Calculated properties

- Fe4CoAl5 (P4/m), (120) surface: r2SCAN meta-GGA work function 4.43 eV
- Al2CO (Pna21): HSE06 hybrid DFT calculated band gap 3.93 eV
- MgMn₃O₄ (#186): r2SCAN+U gain of the lowest order found, collinear or not, over the try's own 10.6 meV per magnetic atom, gain of a non-collinear order with the crystal held 13.0 meV per magnetic atom, angle between the nearest spins that lie on no one line 120 °, gain of a non-collinear order over the lowest collinear one 10.6 meV per magnetic atom, gain of a non-coplanar order over the lowest flat or collinear one 0.0 meV per magnetic atom, lead of the lowest order, collinear or not, over parallel spins 117 meV per magnetic atom
- Ni9N (P-31m): r2SCAN meta-GGA formation energy 0.07 eV/atom
- Tl₂MgSnTe₄ (#121): r2SCAN+rVV10 calculated least direct gap 0.82 eV
- OsSbSe (#14): r2SCAN+rVV10 volume 19.9 Å³/atom
- ZnSb₂ (#164): r2SCAN+D4 density 5.68 g/cm³, energy above competing phases 68 meV/atom, states at Fermi level 0.25 per eV per atom
- Cu2PdGeO5 (P-1): r2SCAN meta-GGA formation energy -1.07 eV/atom
- layered perovskite Sr2MoO4 (I4/mmm): r2SCAN+rVV10 density 5.66 g/cm³, energy above competing phases -6 meV/atom, cohesive energy 5.85 eV/atom, states at Fermi level 0.14 per eV per atom
- BeAlVSiO6 (Pna21): r2SCAN+U calculated least direct gap 1.74 eV
- ScZr₄Ti₃Fe₁₆ (#215): r2SCAN meta-GGA largest atomic moment 2.52 μB, magnetisation 0.93 T, size of the spin polarisation at Fermi level 2 %
- Fe₄Mo₃O₁₅ (#146): r2SCAN+U shear modulus 15 GPa, Young's modulus 41 GPa
- TaSiO₄ (#1): r2SCAN meta-GGA volume 13.9 Å³/atom
- TiMo₃Sn₂ (#164): r2SCAN meta-GGA (remark: the magnetic order is undecided) largest atomic moment 0.19 μB, magnetisation 0.05 T, size of the spin polarisation at Fermi level 26 %, lead of parallel spins over the best other order 1 meV per magnetic atom
- Bi2IrO7 (P21/c): r2SCAN+rVV10 net magnetic moment 0.01 μB/atom
- Ac2Cu2O5 (Pbam): r2SCAN+U formation energy -2.45 eV/atom
- ScIr₃B (#221): r2SCAN meta-GGA net magnetic moment 0.00 μB/atom
- ordered Cd₀.₂Zn₀.₈O (#31): r2SCAN meta-GGA calculated band gap 0.29 eV
- Co₃Pt₂Cu₃ (#99): r2SCAN meta-GGA shear modulus 72 GPa, Young's modulus 191 GPa
- TaMoFe₄GaGe (#123): r2SCAN meta-GGA largest atomic moment 1.97 μB, magnetisation 0.00 T, size of the spin polarisation at Fermi level 0.00 %, lead of parallel spins over the best other order -211 meV per magnetic atom
- LaScHfO₅ (#4): r2SCAN meta-GGA volume 13.8 Å³/atom
- ordered K₀.₅Na₀.₅AgNO₃F (#44): HSE06 hybrid DFT calculated least direct gap 3.78 eV
- RaAg2Au4 (I4/mmm): r2SCAN meta-GGA formation energy -0.30 eV/atom
- MgS (#131): r2SCAN meta-GGA calculated least direct gap 1.68 eV